| formula | system | method | remark | stable charge state with the Fermi level at the VBM of monoclinic HfO₂ [e] | charge state of lowest formation energy, Fermi level at the CBM of monoclinic HfO₂ [e] |
|---|---|---|---|---|---|
| an O vacancy with 2 Al in place of 2 Hf beside it near the interface of monoclinic HfO2(001) on amorphous SiO2 | 0.2 Å into the monoclinic HfO2 from interface 1 | TASK | one site in one model; shallow levels aren't counted; a nearby site is lower; a lower state of another sort isn't counted; includes a wider rearrangement of the stack | 1 | -2 |